Computed values

## tetragonal LaB2C2 (space group P4/mbm)
PBEsol, quasi-harmonic to first order results
c-axis coefficient of thermal expansion αc at 300 K calculated with PBEsol: 13.5 ×10⁻⁶ K⁻¹